polar orthorhombic HfO2 (Pca21, no. 29), titanium–oxygen defect pair (Ti_Hf–O_i), charge -1, spin 1/2, about C1 symmetry, nucleus: Hf with 7 O at 2.06 to 2.23 Å, 2.06 Å from the atom with the most spin by PBEsol on HSE06 geometries (remark: this charge is never the stable one; the electron may be partly the host's own) -> ∫(ρ↑ − ρ↓) dV over the atom's Voronoi cell -0.006 electrons